DFT results

When Np₄AsP₃ (Im3̄m, #229) is calculated with AM05 (remark: doubtful: it includes the strain energy of another functional's geometry), the NpAs–NpP mixing energy (Pm3̄m endmembers as reference) is 14.27 meV per atom.